KGaCl2Br2 (C2/m) (on the lattice of TlGaCl2Br2) was studied in rev-vdW-DF2, where its mean distance to the closest neighbouring atom equals 2.600 Å and its ⟨d$_{NN}$⟩ (K site, 10-fold coordination) equals 3.467 Å.
Cu3Au-type Pt$_3$Zn was studied in PBE, where its D(E) averaged from about 0.2 eV below to about 0.2 eV above E$_F$ equals 0.986 states/eV per atom.
Within LDA, Ti$_2$Sn$_2$S$_7$Se (#156) (+1.2% uniaxial strain along [1-100]) is found to have an atomic volume of 20.3 Å^3/atom.
Within PBE, an atomically thin sheet of BiIn$_2$SbTe$_6$ (-2% uniaxial strain along a shortest lattice vector) (remark: doubtful) is found to have a valence band maximum below the vacuum level of 5.14 eV.
GeSnO$_4$ (#149) was studied in LAK (remark: doubtful: it includes the strain energy of another functional's geometry), where its E$_{form}$ equals -1.65 eV/atom.
GaInSb$_2$ (#156) was studied in LDA (remark: doubtful), where its stiffness matrix element C44 equals 19.74 GPa, its isotropic Poisson ratio (VRH) equals 0.325, its Vickers hardness H$_V$ from an empirical formula equals 2.987 GPa, its isotropic aggregate V$_P$ equals 3.623 km/s, its isotropic aggregate V$_S$ equals 1.846 km/s and its Debye temperature from elastic constants equals 196.9 K.
An atomically thin sheet of Sc$_2$Te$_3$ was studied in PBE, where its valence band maximum below the vacuum level equals 5.32 eV.
Within r2SCAN+rVV10, FeNi$_6$Al (#123) is found to have a net magnetization of 0.79 μB/atom.
Within rVV10, HfSSe (#156) is found to have a theoretical direct gap E$_g$,dir of 1.569 eV.
Within LDA (VWN), PtMoSe$_2$Te$_2$ (#156) is found to have a theoretical VBM–CBM gap of 0.00 eV.
Na$_2$Mn$_2$Nb$_4$O$_{13}$ (#12) was studied in PBE+U, where its maximum site-projected spin moment equals 4.590 μB.
Within PET-OMat-S (machine-learned potential), Ta$_3$Nb$_3$Sb$_2$ (#25) is found to have an atomic volume of 18.8 Å^3/atom.
ScZnAlO$_4$ (#160) (+1% biaxial strain in the (0001) plane) was studied in PBE, where its E$_{strain}$ equals 1.945 meV atom⁻¹ and its average in-plane stress (σ$_{xx}$ + σ$_{yy}$)/2 (tensile > 0) equals 2.739 GPa.
2H-SiGe was studied in PBE, where its theoretical direct gap E$_g$,dir equals 0.369 eV.
TaNb$_2$TiN$_4$ (#160) was studied in PET-MAD-S 1.6 (machine-learned potential), where its bulk modulus B$_0$ equals 247 GPa.
Within PBEsol, AlIn$_2$GaAs$_2$Sb$_2$ (#25) is found to have an atomic volume of 28.5 Å^3/atom.
VFeO$_2$F$_2$ (#26) was studied in PBE+U, where its E$_{form}$ equals -2.48 eV/atom.
double perovskite K$_2$AgSbCl$_6$ (at 4 GPa) was studied in PBEsol, where its atomic volume equals 26.0 Å^3/atom.
MgZnSe$_2$ (#156) (+2.25% uniaxial strain along [11-20], other dimensions held) was studied in RPBE+D3, where its direction-averaged hole mass m$_h$ (harmonic mean) equals 0.382 m₀.
Within PBEsol, trigonal InGaAl₂P₄ (No. 156) (30% unlike-species pairs, P3m1 ordering) is found to have an E$_{form}$ of -0.41 eV/atom.
Within PBEsol, CoAg$_2$Cu (#25) (at 9 GPa) is found to have a net magnetization of 0.38 μB/atom.
CdP2 (Pa-3) was studied in PET-MAD-S 1.6 (machine-learned potential), where its relative energy E$_{rel}$ (reference: P43212 structure) equals 358.5 meV atom⁻¹.
In$_2$AlAs$_2$Sb (#44) was studied in PBEsol, where its a-axis length equals 4.300 Å, its unit cell dimension b equals 4.330 Å, its length of lattice vector c equals 18.27 Å, its crystal density equals 5.156 g cm⁻³, its mean distance to the closest neighbouring atom equals 2.598 Å and its shortest center-to-vertex distance in the Sb coordination polyhedron equals 2.644 Å.
Within PBE, Co2ZrSi2 (I4/mmm) (+1.5% uniaxial strain along [001]) is found to have an atomic volume of 13.6 Å^3/atom.